DFT results

* clean (111) surface of copper, surface Cu atom (bonded to 9 Cu, and to Mo of the adsorbate; 0.2 Å below the adsorbate-free surface's top heavy atom) beside the adsorbed product of the step MoCl5 → MoCl4* + Cl*, areal coverage of 1.14 per square nanometer: r²SCAN ΔSCF on r²SCAN+rVV10 geometries (remark: its lab check passed, but had no case like this; the product may have lower forms) E_B(Cu 2p3/2) (E_F = 0, calibrated to one experimental line) 932.95 eV, binding energy offset of the copper 2p3/2 photoemission peak from the substrate's own peak 0.15 eV, initial-state term of ΔE_B(Cu 2p3/2) relative to the substrate line 0.21 eV, final-state component of the Cu 2p3/2 CLS (referenced to the substrate line) -0.06 eV